Ca4As2HI (R-3m) / r²SCAN+SOC / ΔHf -1.33 eV/atom
NaMnSe2 (I-4m2) / DFT-HSE06 / ΔHf -0.80 eV/atom